DFT results

crystal  symmetry  system  method  remark  CBM depth below vacuum [eV]
(11-20)-oriented MgZnO2 surface  R-3m  9.0 Å film  HSE06@PBE  -  3.33
Ga3AlP3As  Cm  (010) surface, 3.9 Å film  HSE06@PBE  -  3.44
BiSbTe3  R3m  sheet, 2 layers  PBE+D3  doubtful  4.19
GaAlN2  P3m1  (11-20) surface, 7.9 Å film  PBEsol  -  3.61
(100)-oriented GeZrO4 surface  Cmmm  13.2 Å film  PBEsol  -  6.70
(0001)-oriented alpha-quartz GeO2 surface  -  9.4 Å film  PBEsol+D3  -  5.37
(11-20)-oriented GeSi3 surface  R3m  5.8 Å film, hydrogen-capped  PBEsol  -  3.37
(101)-oriented InTe surface  I4/mcm  5.4 Å film  WC  -  4.03